| compound | space group | case | theory | remark | result |
|---|---|---|---|---|---|
| PtLi2In | P4/mmm | - | DFT (PBEsol) | - | intrinsic resistivity at 300 K 12.4 micro-ohm cm |
| TaMnCoAl | F-43m, No. 216 | - | DFT (PBEsol) | - | average volume per atom 12.7 Å³ per atom |
| MgSbSe₂I | C2/m, No. 12 | +1.6% uniaxial strain along [100] | r2SCAN meta-GGA | - | average volume per atom 28.7 Å³ per atom |
| BaCo₂Sb₂ | I4/mmm, No. 139 | on the lattice of BaRh2Sb2 | DFT (PBEsol) | - | lowest Γ-point phonon frequency excluding acoustic modes (imaginary reported as negative) 66.60 1/cm |
| FeRh2In | R-3m | -1% biaxial strain in the (0001) plane | PBEsol+SOC | not the ground state | mean density of states in a window of roughly ±0.4 eV centred on E_F 0.948 states/eV per atom; largest on-site spin moment 3.235 μB; maximum on-site orbital magnetic moment (absolute value) 0.083 μB |
| La₃CuGe₃ | Imm2, No. 44 | -3% biaxial strain in the (001) plane | HSE06 hybrid DFT | - | lowest Γ-point phonon frequency excluding acoustic modes (imaginary reported as negative) 59.72 1/cm |
| GeSi₂ | I-4m2, No. 119 | -3% biaxial strain in the (001) plane, other dimensions held | M11 | - | computed direct band gap 5.374 eV |
| CsRbMg₂Bi₂ | P4mm, No. 99 | - | r²SCAN+rVV10 | - | average volume per atom 36.8 Å³ per atom |